LAK on r2SCAN geometries run on amorphous Ga-Zn-O with Ga:Zn = 1:1, Zn atom (bonded to 4 O; 3.40 Å from the defect) at an O vacancy holding one H (charge -1; as H on metal; the missing O was bonded to 2 Ga and 1 Zn; nearest metals Ga at 1.2 Å, Ga at 1.7 Å, Zn at 2.7 Å, Ga at 3.5 Å and Zn at 3.6 Å) (remark: such values missed their lab check; a learned potential made the glass; metals trap two of the electrons) finished: ⁶⁷Zn quadrupolar coupling constant C_Q = 24.0 MHz
r2SCAN run on amorphous 1:3:2 indium-gallium-zinc oxide, Zn atom (bonded to 4 O; 3.92 Å from the defect) at an O vacancy holding two H (charge 0; as two H on metals; the missing O was bonded to 1 Ga and 3 Zn; nearest metals Zn at 1.7 Å, Zn at 2.0 Å, Ga at 2.3 Å, Zn at 2.9 Å and Ga at 3.2 Å) (remark: such values missed their lab check; a learned potential made the glass) finished: ⁶⁷Zn quadrupolar coupling constant C_Q = 31.8 MHz, EFG asymmetry parameter η = 0.26
r2SCAN run on amorphous In-Zn oxide (In:Zn = 1:1), Zn atom (bonded to 4 O; 3.26 Å from the defect) at an O vacancy holding two H (charge 0; as two H on metals; the missing O was bonded to 3 In; nearest metals In at 1.9 Å, In at 2.3 Å, In at 2.4 Å, Zn at 3.2 Å and Zn at 3.3 Å) (remark: such values missed their lab check; a learned potential made the glass; includes a lasting rearrangement of the glass) finished: ⁶⁷Zn quadrupolar coupling constant C_Q = 21.3 MHz, EFG asymmetry parameter η = 0.76
HSE06 on r2SCAN geometries run on amorphous In-Zn-O with In:Zn = 1:5, Zn atom (bonded to 4 O at 1.92 to 2.11 Å), quenched, defect-free, sample ID 4 (remark: such values missed their lab check; a learned potential made the glass; the sign means little, as η is near 1) finished: ⁶⁷Zn quadrupolar coupling constant C_Q = -21.0 MHz
HSE06 on r2SCAN geometries run on amorphous In-Zn oxide (In:Zn = 1:2), Zn atom (bonded to 4 O; 2.83 Å from the defect) at interstitial H (charge -1; as a hydroxyl; nearest metals Zn at 2.5 Å, Zn at 2.7 Å, In at 2.8 Å, Zn at 2.8 Å and In at 3.1 Å) (remark: such values missed their lab check; a learned potential made the glass; it may ionize in a larger cell; metals trap two of the electrons, and in HSE06 such forms are almost never as stable as charge +1; includes a lasting rearrangement of the glass) finished: ⁶⁷Zn quadrupolar coupling constant C_Q = -26.1 MHz
r2SCAN run on amorphous 3:2:1 indium-gallium-zinc oxide, Zn atom (bonded to 4 O; to 5 O without the defect; 2.32 Å from the defect) at an O vacancy (charge 0; the missing O was bonded to 1 Ga and 3 Zn; nearest metals Zn at 1.6 Å, Ga at 1.7 Å, Zn at 2.3 Å, Zn at 2.5 Å and In at 3.2 Å) (remark: such values missed their lab check; a learned potential made the glass) finished: ⁶⁷Zn quadrupolar coupling constant C_Q = 32.4 MHz, EFG asymmetry parameter η = 0.43
r2SCAN run on amorphous 5:1:3 indium-gallium-zinc oxide, Zn atom (bonded to 4 O at 1.89 to 2.12 Å), quenched, defect-free, sample ID 5 (remark: such values missed their lab check; a learned potential made the glass; the sign means little, as η is near 1) finished: ⁶⁷Zn quadrupolar coupling constant C_Q = 22.9 MHz, EFG asymmetry parameter η = 0.99
HSE06 on r2SCAN geometries run on amorphous 2:1:3 indium-gallium-zinc oxide, Zn atom (bonded to 4 O; 3.73 Å from the defect) at interstitial H (charge -1; as a hydroxyl; nearest metals Zn at 2.2 Å, In at 2.4 Å, In at 2.6 Å, Zn at 2.7 Å and Zn at 2.8 Å) (remark: such values missed their lab check; a learned potential made the glass; it may ionize in a larger cell; metals trap two of the electrons, and in HSE06 such forms are almost never as stable as charge +1) finished: ⁶⁷Zn quadrupolar coupling constant C_Q = -26.1 MHz
r2SCAN run on amorphous Ga-Zn oxide (Ga:Zn = 1:2), Zn atom (bonded to 4 O at 1.87 to 2.14 Å), defect-free, quenched sample 7 (remark: such values missed their lab check; a learned potential made the glass; the sign means little, as η is near 1) finished: ⁶⁷Zn quadrupolar coupling constant C_Q = -23.9 MHz, EFG asymmetry parameter η = 0.99
HSE06 on r2SCAN geometries run on amorphous 5:1:6 indium-gallium-zinc oxide, Zn atom (bonded to 4 O; 3.59 Å from the defect) at an O vacancy with one H 3.7 Å away (charge -1; as H on metal; the missing O was bonded to 2 In and 2 Zn; the metals nearest to the vacant site are Zn at 1.8 Å, In at 2.0 Å, Zn at 2.3 Å, In at 2.7 Å and In at 3.4 Å) (remark: such values missed their lab check; a learned potential made the glass; it may ionize in a larger cell; metals trap two of the electrons, and in HSE06 such forms are almost never as stable as charge +1) finished: ⁶⁷Zn quadrupolar coupling constant C_Q = -12.4 MHz
r2SCAN run on amorphous Ga-Zn-O with Ga:Zn = 1:5, Zn atom (bonded to 4 O at 1.91 to 2.16 Å) (the higher in coupling of 2 such), quenched, defect-free, sample ID 6 (remark: such values missed their lab check; a learned potential made the glass; the sign means little, as η is near 1) finished: ⁶⁷Zn quadrupolar coupling constant C_Q = 29.8 MHz, EFG asymmetry parameter η = 0.91
LAK on r2SCAN geometries run on amorphous 1:1:2 indium-gallium-zinc oxide, Zn atom (bonded to 4 O; 3.76 Å from the defect) at an O vacancy (charge 0; the missing O was bonded to 2 In, 1 Ga and 1 Zn; nearest metals Ga at 1.6 Å, In at 1.9 Å, Zn at 2.3 Å, In at 2.7 Å and Ga at 3.0 Å) (remark: such values missed their lab check; a learned potential made the glass; includes a lasting rearrangement of the glass) finished: ⁶⁷Zn quadrupolar coupling constant C_Q = -22.4 MHz